Simulation summary

GdLuO3 in Pnma, (001) surface, 5.6 Å film / DFT-PBEsol / ⟨d$_{NN}$⟩ 2.150 Å / vertical distance between the film's topmost and bottommost nuclei 4.221 Å / minimum nearest-neighbour distance 2.095 Å
ordered W$_{0.5}$Mo$_{0.5}$Ge$_2$ in P4/mmm, #123, (110) surface, 9.3 Å film / DFT (r2SCAN) / ⟨d$_{NN}$⟩ 2.579 Å / vertical distance between the film's topmost and bottommost nuclei 7.256 Å / minimum nearest-neighbour distance 2.553 Å
Mg3Ga in P-6m2, (11-20) surface, 7.9 Å film / DFT (r2SCAN) / ⟨d$_{NN}$⟩ 2.879 Å / vertical distance between the film's topmost and bottommost nuclei 6.488 Å / minimum nearest-neighbour distance 2.696 Å
VW$_2$ in I4/mmm, #139, (001) surface, 9.2 Å film / DFT (r2SCAN) / ⟨d$_{NN}$⟩ 2.604 Å / vertical distance between the film's topmost and bottommost nuclei 7.317 Å / minimum nearest-neighbour distance 2.562 Å